Relaxed structures from a DFT study of these cases:
- WOCl4 adsorbed on a full inhibitor layer of (dimethylamino)trimethylsilane (bound by SiMe3(NMe2) → SiC5H14N* + ½ H2; 2.0 per nm²) on bare W(110)
- the reaction WOCl4 → WOCl3* + Cl* at a full inhibitor layer of (dimethylamino)trimethylsilane (bound by SiMe3(NMe2) → SiC5H14N* + ½ H2; 2.0 per nm²) on bare W(110)
- WOCl4 adsorbed on a full inhibitor layer of (dimethylamino)trimethylsilane (bound by SiMe3(NMe2) → SiC5H14N* + ½ H2; 2.0 per nm²), less one molecule per cell, on bare W(110)
- the reaction WOCl4 → WOCl3* + Cl* at a full inhibitor layer of (dimethylamino)trimethylsilane (bound by SiMe3(NMe2) → SiC5H14N* + ½ H2; 2.0 per nm²), less one molecule per cell, on bare W(110)

They can include metastable forms and reference structures, such as a clean host or a free molecule. Learned potentials proposed many of the starting structures, and made any amorphous part.

A slab (C10Cl4H28N2OSi2W85), relaxed in r2SCAN+rVV10 with the first 42 atoms held:
132
Lattice="12.9382 0 0 -5.9863 11.47 0 0 0 25" pbc="T T F"
W 3.862 0.273 6
W 11.586 0.819 6
W 6.373 1.365 6
W 1.159 1.912 6
W 8.883 2.458 6
W 3.669 3.004 6
W -1.545 3.55 6
W 6.179 4.096 6
W 0.965 4.643 6
W 8.69 5.189 6
W 3.476 5.735 6
W -1.738 6.281 6
W 5.986 6.827 6
W 0.772 7.374 6
W 8.497 7.92 6
W 3.283 8.466 6
W -1.931 9.012 6
W 5.793 9.558 6
W 0.579 10.104 6
W -4.635 10.651 6
W 3.09 11.197 6
W 0 0 8.235
W 7.724 0.546 8.235
W 2.51 1.092 8.235
W 10.235 1.639 8.235
W 5.021 2.185 8.235
W -0.193 2.731 8.235
W 7.531 3.277 8.235
W 2.317 3.823 8.235
W 10.042 4.37 8.235
W 4.828 4.916 8.235
W -0.386 5.462 8.235
W 7.338 6.008 8.235
W 2.124 6.554 8.235
W -3.09 7.101 8.235
W 4.635 7.647 8.235
W -0.579 8.193 8.235
W 7.145 8.739 8.235
W 1.931 9.285 8.235
W -3.283 9.832 8.235
W 4.441 10.378 8.235
W -0.772 10.924 8.235
W 3.887 0.252 10.448
W -1.557 3.559 10.443
W 5.808 9.56 10.447
W 11.6 0.839 10.481
W 6.367 1.368 10.468
W 1.16 1.919 10.485
W 8.877 2.459 10.48
W 3.669 2.992 10.467
W 6.181 4.113 10.477
W 0.95 4.618 10.485
W 8.678 5.186 10.484
W 3.467 5.719 10.47
W -1.744 6.273 10.475
W 5.974 6.828 10.465
W 0.783 7.378 10.479
W 8.488 7.911 10.474
W 3.278 8.465 10.476
W -1.93 9.015 10.476
W 0.588 10.093 10.509
W -4.636 10.668 10.453
W 3.076 11.183 10.47
W 10.251 1.646 12.588
W 5.062 2.167 12.606
W 4.828 4.911 12.599
W -0.434 5.476 12.603
W 2.109 6.551 12.6
W -3.137 7.028 12.614
W 4.598 7.658 12.6
W 7.146 8.741 12.584
W -3.301 9.801 12.602
W 4.43 10.357 12.577
W 0.046 0.006 12.703
W 7.76 0.483 12.677
W 2.536 1.099 12.66
W 7.554 3.25 12.662
W 2.339 3.812 12.727
W 9.981 4.373 12.708
W -0.58 8.178 12.67
W -0.736 10.969 12.656
W -0.259 2.759 12.78
W 7.301 6.048 12.754
W 1.912 9.214 12.832
C 9.438 0.292 14.296
Cl -1.733 9.65 14.541
H 4.234 10.918 14.475
C 8.951 3.753 14.636
H 10.022 1.136 14.75
H 7.935 3.235 14.716
O -0.188 2.722 14.753
W 1.424 1.793 14.884
H 5.111 5.822 15.129
N 7.212 6.072 15.131
H -2.717 7.156 15.14
H 9.587 3.026 15.157
Cl 2.503 3.934 15.233
Cl 6.99 11.278 15.215
H 6.245 7.939 15.323
H 8.013 8.04 15.312
H 4.308 8.946 15.251
N 2.209 9.324 15.268
H 6.019 4.321 15.389
H 3.279 7.509 15.36
H 5.925 0.269 15.524
C 5.992 5.385 15.625
Si 8.698 5.218 15.749
C 7.164 7.455 15.668
H 0.906 7.712 15.693
C 3.398 8.544 15.699
Si 2.387 11.085 15.703
H 0.174 9.312 15.877
H -1.9 5.885 16.022
C -2.843 6.435 15.955
C 1.077 8.737 16.031
C 6.771 0.431 16.188
H 6.946 1.511 16.215
Cl 2.808 0.928 16.546
H 5.876 5.516 16.707
H 7.162 7.451 16.767
H 3.495 8.553 16.791
H -2.979 7.009 16.877
H 1.31 8.726 17.104
H 4.488 10.882 17.076
H 6.499 0.116 17.201
C 3.462 11.217 17.235
H 9.492 0.801 17.527
H 7.596 3.797 17.511
C 8.341 4.594 17.486
H 9.271 4.188 17.896
H 3.042 10.668 18.082
H 8.013 5.386 18.164
